Calculated properties

* Hf2Ir2Co2InPb (space group P-4m2): WC computed bandgap energy 0.00 eV
* Sr2BiI (space group P4/mmm), ordered P2/m structure with 67% unlike-atom pairs: HSE06 computed bandgap energy 0.20 eV
* C18H12N4 (space group P-1), biaxial ε∥ = +3%, (001) plane: HSE06+D3 computed bandgap energy 2.45 eV
* V3Fe4 (space group I4/mmm), biaxial ε∥ = +1%, (001) plane: r2SCAN (remark: doubtful) computed bandgap energy 0.00 eV
* C8H6O2 (space group P21/c): SOGGA11 computed bandgap energy 2.94 eV
* PbZn7O8 (space group P3m1), under biaxial strain of +4.5% in the (0001) plane, other dimensions fixed: LDA computed bandgap energy 0.97 eV
* Ba3As2S8 (space group P-3m1), biaxial ε∥ = -1.5%, (0001) plane: PBEsol computed bandgap energy 0.78 eV
* SrSnHf2O6 (space group R3): GW (G0W0@HSE06) computed bandgap energy 4.80 eV
* Ga3AlAs3Sb (space group R3m): SCAN (remark: doubtful: the gap is so narrow that the bands may be crossed or inverted) computed bandgap energy 0.03 eV
* Ga2Al3AsSb4 (space group Cm), +2% uniaxial strain along [010]: sX-LDA computed bandgap energy 0.73 eV
* Cu2CdIn2Se5 (space group Cm): HSE06 computed bandgap energy 0.63 eV
* GaPbBi2 (space group Fm-3m), constrained to the GaSnBi2 lattice: LDA computed bandgap energy 0.00 eV